DFT results

crystal; space group; system; functional; remark; result
thermal ALD of Ru on Ru(0001) from RuH2(PF3)4, then chd; -; doses: 10 Pa for 2 s then 100 Pa for 10 s, with 5 s purges, chd: 1,3-cyclohexadiene; a mean-field microkinetic model on RPBE//rev-vdW-DF2 (worse than guessing on published processes); "this model missed its lab check; no growth of Ru; that may be false, as this functional puts deposition too far uphill"; net growth per cycle (GPC) of Ru at 100 °C 0.00 atoms/nm²
amorphous oxide with a metal composition of In:Ga:Zn = 1:4:1; -; "O atom (neighbours Ga at 1.86 Å (which has 5 O), Ga at 1.88 Å (3 O), In at 2.08 Å (5 O); 3.38 Å from the defect) at an O vacancy holding one H (charge 0; as H on metal; the missing O was bonded to 1 In, 1 Ga and 1 Zn; nearest metals Ga at 1.7 Å, In at 1.8 Å, Zn at 2.1 Å, Ga at 3.5 Å and Zn at 3.6 Å)"; HSE06 on r2SCAN geometries; "a learned potential made the glass; it may ionize in a larger cell; this form is never the stable one in HSE06"; "spin-up minus spin-down s-electron count in the atomic PAW sphere 0.005 electrons; p-projected spin density integrated over the atomic PAW sphere 0.035 electrons"
single Ga atom on freestanding 1H-MoS2 monolayer with one S vacancy in the top S layer; -; -; RPBE on r2SCAN+rVV10 geometries; not checked against measurements; "E_a for penetration of the sheet from above, from the landing site 5.28 eV; penetration barrier from below, relative to the landing site 4.96 eV"
N_2O≡Si dangling bond near the Si(001)/Si2N2O interface; -; 3.5 Å into the amorphous Si2N2O from interface 1, total charge 0, reaction: Si-H + H2O → Si-OH + H2; r2SCAN+rVV10; "one path at one site in one model; not checked against measurements"; "initial-state energy relative to the isolated neutral passivated site and gas-phase H2O -0.22 eV; energy at the top of the reaction barrier, taking the isolated uncharged passivated site plus H2O in vacuum as zero 1.42 eV; final-state energy E_FS measured from the neutral passivated site and gas-phase H2O at infinite separation -0.33 eV"
Al2O3 on Al0.25Ga0.75N(0001); -; "Al atom (bonded to 3 O at 1.75 to 1.85 Å and 1 N at 1.88 Å; 3.6 Å from the defect's centre; 0.8 Å into the amorphous Al2O3 from the interface at the N face (000-1) of Al0.25Ga0.75N) at an O vacancy (charge 0; 2.9 Å into the amorphous Al2O3 from the interface at the N face (000-1) of Al0.25Ga0.75N) in a stack"; PBEsol ΔSCF on HSE06 geometries; "atoms' shifts narrowly missed their lab check; one small model of the interface; the glass has partly ordered; the frozen core made Al's shifts 12% off in test molecules; includes this model's interface dipole"; "ΔBE(Al 2p) vs. the interior average of defect-free Al0.25Ga0.75N 0.97 eV; ΔE_init(Al 2p) relative to the mean binding energy inside defect-free Al0.25Ga0.75N 0.51 eV; screening part of ΔBE(Al 2p) vs. avg. BE inside defect-free Al0.25Ga0.75N 0.46 eV"
gas-phase C2H4 elimination from Pt(C2H4)(CO)2⁻ yielding Pt(CO)2⁻; -; -; ωB97M-V//ωB97X-D3(BJ); not checked against measurements; dissociation energy at 0 K 0.60 eV
wurtzite AlN; P63mc; B on N's site, charge -2, no free-carrier scattering, 1e20 defects/cm³; PBEsol (partly with r2SCAN force constants) + T-matrix and Boltzmann transport; "the same calculation in r2SCAN missed its lab check on dopants that give free carriers; the change in the bonds probably reaches beyond the atoms calculated"; "mean phonon-defect scattering rate at 2 THz (mass perturbation only) 0.0018 ns⁻¹; mean phonon-defect scattering rate at 3 THz (mass perturbation only) 0.0089 ns⁻¹; mean phonon-defect scattering rate at 4 THz (mass perturbation only) 0.028 ns⁻¹; mean phonon-defect scattering rate at 6 THz (mass perturbation only) 0.16 ns⁻¹; mean phonon-defect scattering rate at 8 THz (mass perturbation only) 0.62 ns⁻¹; mean phonon-defect scattering rate at 12 THz (mass perturbation only) 0.40 ns⁻¹"
B20 PtAl; P213; -; DFT-r2SCAN; not checked against measurements; Drude plasma frequency squared, (ħω_p,D)² 8.10 eV²
p(2×2) asymmetric-dimer reconstruction of clean Si(100); -; "N atom (bonded to 2 C and Zr, and to Si of the surface; one of 2 alike) of intact adsorbed Zr(NMe2)4, coverage 0.85 × 10¹⁴ cm⁻²"; HSE06 ΔSCF on r2SCAN+rVV10 geometries; its lab check passed, but had no case like this; N 1s binding energy (referenced to the vacuum level of the adsorbate-free surface, calibrated to one measured line) 404.29 eV
Pd5TlP; P4/mmm; r2SCAN-optimized geometry; LAK + Boltzmann transport with a constant mean free path; "the same calculation in r2SCAN missed its lab check; the mean Hall coefficient's sign depends on the scattering that is assumed"; "ordinary Hall coefficient R_0 at 295 K in a weak field parallel to a (negative for electron-like carriers) -3.91 ×10⁻¹⁰ m³/C; R_H (ordinary, B → 0, B ∥ c, T = 295 K, negative if electron-like) 5.44 ×10⁻¹⁰ m³/C; 295 K ordinary Hall coeff. (low field, avg. over directions, − for electrons, + for holes) -0.793 ×10⁻¹⁰ m³/C"
interfacial Cl at coincident Mo(110)/TiN(001); -; areal solute density 1/0.84 nm⁻², commensurate 12:10 surface cells, θ = 26.2°, ε(TiN) = -1.9%, -4.1%; DFT-PBEsol; "the same calculation in r2SCAN missed its lab check; an idealized interface, with no sites tried inside the TiN; the fracture surfaces are metastable"; Rice-Wang change in work of separation per solute atom, solute on the TiN fracture surface (negative if embrittling) -2.59 eV
oxygen interstitial near the heterointerface of an amorphous Al2O3 film on amorphous InGaZnO4; -; on the a-InGaZnO4 side, 1.5 Å from interface 1, bonds: 1 O at charge +2, 1 Al and 1 Ga at charge -2; DFT-HSE06; "one site in one model; the glass itself may hold the carrier; includes a wider rearrangement of the stack; not converged with the cell's size; this method missed its lab check; includes rebonding"; "E − E_V of amorphous InGaZnO4 for the vertical +2 → +1 transition 2.81 eV; E(q = +1, geometry of q = +2) − E(q = +1, relaxed geometry) 1.98 eV; mass-weighted structural difference between the equilibrium geometries in charge states +2 and +1 23.5 amu^½ Å"
the gas-phase reaction Ca(iPr-amd)2 → Ca(iPr-amd) + iPr-amd; -; iPr-amd: N,N'-diisopropylacetamidinato; PBE0-D3(BJ); not checked against measurements; "enthalpy of bond dissociation at 298 K 413.5 kJ/mol; reaction entropy ΔS_r (298 K, 1 bar) 202 J/(mol K)"
surface of amorphous InGaZnO4, initially clean, on which O atoms at an areal density of 6.0 nm⁻² have each been replaced with 2 Cl; -; surface area of 1.16 nm² per cell; HSE06//r2SCAN+rVV10; "a rebuilt layer, which a real surface needn't reach; one patch of a glass that a learned potential made"; "vacuum-referenced VBM of the slab's upper half -8.81 eV; LUMO energy of the top half of the slab with respect to the vacuum level -4.55 eV"
o-Hf0.5Zr0.5O2 (Pca2₁, polar); -; biaxially strained (0%) (111) film, single Hf16Zr16O64 SQS, coherent polarization reversal through the tetragonal structure; HSE06 on r2SCAN+rVV10 geometries; not checked against measurements; polarization switching barrier 60.0 meV per formula unit
gaseous GaF(OH)2; -; name: fluorodihydroxogallium; B2GP-PLYP-D3(BJ)//ωB97X-D3(BJ); not checked against measurements; "vertical ionisation energy (VIE) 12.15 eV; adiabatic ionization energy 11.37 eV; electron affinity (vertical) 0.10 eV; adiabatic electron affinity E_ea 0.90 eV; negative-ion vertical detachment energy 2.32 eV"
the gas-phase reaction Rh(EtCp)(cod) → Rh(cyclo[C(CH2)CHCHCHCH])(cod) + CH3; -; cod: 1,5-cyclooctadiene; a collision-limit estimate on PBE0-D3(BJ) with Lindemann falloff; not checked against measurements; common logarithm of an upper bound to k in s⁻¹ at 300 °C, N2 bath gas at 100 Pa -10.0
reaction of NbF5 with SiHCl3 to form Nb(SiCl3)F4 and HF in the gas phase; -; -; transition-state theory with Eckart tunneling on CCSD(T)//ωB97X-D3(BJ); "not checked against measurements; its basis overbinds saddles with such heavy atoms, so the barrier is probably too low"; "log10 of the high-pressure-limit rate constant (cm³ molecule⁻¹ s⁻¹) at 100 °C -39.5; log10 of the high-pressure-limit rate constant (cm³ molecule⁻¹ s⁻¹) at 200 °C -34.3; log10 of the high-pressure-limit rate constant (cm³ molecule⁻¹ s⁻¹) at 300 °C -30.8; log10 of the high-pressure-limit rate constant (cm³ molecule⁻¹ s⁻¹) at 400 °C -28.4"
ScNi2In; Fm-3m; r2SCAN-optimized geometry; r2SCAN+SOC; -; resistivity–mean free path product, constant-λ approximation 9.22 ×10⁻¹⁶ Ω m²
regular O atom near the a-HfO2/a-In3GaZn2O8 interface; -; 5.5 Å into the amorphous HfO2 from interface 1, total charge +1, reaction: O-H → H on another O, sought towards the channel's middle; DFT-HSE06; "one path at one site in one model; not checked against measurements"; energy barrier from the initial state to the transition state 0.31 eV
*SiHCl → *SiCl + *H on NiSi2(111) (Si-terminated); -; -; r2SCAN+rVV10//rev-vdW-DF2; not checked against measurements; reaction energy with each species adsorbed separately -0.05 eV
Ge(100)-(2×1) with coadsorbed OH and H (one pair per dimer, all OH along one edge of the dimer row); -; band of the symmetric C-H stretch of CH3 bonded to C (3 modes per cell) at the reacting site after the step O-H* + Hf(NEtMe)4 → O-Hf(NEtMe)3* + HNEtMe, in-plane cell area of 1.3 nm²; DFT-PBEsol; "not checked against measurements; the product may have lower forms"; infrared intensity per cell for polarization perpendicular to the surface 5.0 km/mol
gas-phase reaction BiMe3 + NH3 → BiMe2(NH2) + CH4; -; -; PBE0-D3(BJ); "not checked against measurements; the barrier from the reactants' complex may be much higher"; "enthalpy of activation at 298 K (one step, relative to separated reactants) 165.0 kJ/mol; ΔS^‡ of the elementary step at 298 K and 1 bar, vs. separated reactants -134 J/(mol K)"
Mo3Al; Pm-3n; off-center O on Mo's site; RPBE; not checked against measurements; "formation energy above that of the most favorable O site, at the Mo-rich extreme where the formation energy of a native defect falls to zero 1.28 eV; formation energy above that of the most favorable O site, at the Al-rich extreme where the formation energy of a native defect falls to zero 0.65 eV; defect formation energy relative to the lowest-energy O site, with chemical potentials halfway between their extremes 0.97 eV"